Task: estimate the B3LYP result for B1 sodium fluoride (under an applied pressure of 4.5 GPa).
Answer: computed minimum direct band gap 9.155 eV
In experiments on NaF (NaCl structure, Fm-3m) at ambient pressure, the band gap is 11.6 eV.

Q: What does DFT-PBEsol give for Al in Fm-3m (-0.8% biaxial strain in the (111) plane)?
A: The resistivity–mean free path product in the basal plane is 5.134 10⁻¹⁶ Ω m², the bulk resistivity × MFP, c direction is 4.899 10⁻¹⁶ Ω m², the E_strained − E_unstrained is 0.471 meV/atom and the average in-plane normal stress (+ tensile, − compressive) is -1.078 GPa.